{"compound": "AlAs (aluminum arsenide)", "space_group": "F-43m", "system": "Sb on As's site at the antiphase boundary on (110), after a lateral shift from the ideal structure, charge state 0", "method": "r2SCAN meta-GGA", "remark": "not checked against measurements; the reference site may not be converged", "segregation energy (on the site nearest the fault plane, negative if bound) [eV]": -0.340}
{"compound": "P_Ta defect at a depth of 0.6 Å in N-terminated ε-TaN(10-11)", "system": "P moves off-site on relaxation", "method": "rev-vdW-DF2", "remark": "this method missed its lab check on pure metals; reference state: metastable, as a structure with a displaced host atom lies lower", "segregation energy (from the like site 3.7 Å deep, negative if this site is favored) [eV]": -4.35}
{"compound": "substitutional I at the Si site 3.0 Å below the Co/Si-terminated CoSi(100) surface", "method": "r2SCAN+rVV10 on rescaled rev-vdW-DF2 geometries", "remark": "the same calculation in rev-vdW-DF2 missed its lab check on pure metals; the slab may have a lower magnetic state", "segregation energy (from the like site 4.4 Å deep, negative if this site is favored) [eV]": -0.45}
{"compound": "InN (indium(III) nitride)", "space_group": "P63mc", "system": "Zr on In's site at the I1 stacking fault on (0001), charge state +1", "method": "HSE06 on r2SCAN geometries", "remark": "not checked against measurements", "segregation energy (on the site nearest the fault plane, negative if bound, from the side of the polar fault on which the guest's energy is lower) [eV]": 0.042, "segregation energy (on the lowest site near the fault, negative if bound, from the side of the polar fault on which the guest's energy is lower) [eV]": 0.001}